| formula | space group | method | volume [Å³/atom] |
|---|---|---|---|
| YAgTeSe | Cmm2 | r2SCAN+SOC | 27.1 |